Cu2CaGeSe4 (100) (I-42m) (film thickness 9.1 Å) was studied in r2SCAN, where its ionization energy equals 4.90 eV.
A Zr dopant on a Ta site in intermetallic Ta2Co (I4/mcm) (substitution level 1/16) was studied in r2SCAN, where its cell length a equals 6.093 Å, its lattice constant c equals 4.992 Å, its doped-site bond distance d_avg, averaged over the 15 nearest neighbours equals 3.002 Å and its volume change per atom equals 0.977 %.